{"compound": "Co4 Ni1 Pd1(110) surface", "space_group": "Amm2", "system": "t_film = 4.3 Å", "method": "DFT (PBEsol)", "WF [eV]": 4.74}
{"compound": "Mo1 Ta3 W2(010) surface", "space_group": "Cmmm", "system": "t_film = 13.6 Å", "method": "DFT (r2SCAN)", "average nearest-neighbor distance ⟨dNN⟩ [Å]": 2.752, "film thickness measured between the outermost atomic centers [Å]": 11.32, "minimum nearest-neighbour distance [Å]": 2.725}